According to DFT-PBEsol, trigonal Mg8Hf3BiN2 in P-3m1 has a formation energy per atom of -0.52 eV atom⁻¹.
At the DFT-r2SCAN level, orthorhombic Ba5IrPtIn in Ima2 shows a G-modulus of 12 GPa and an E-modulus of 31 GPa.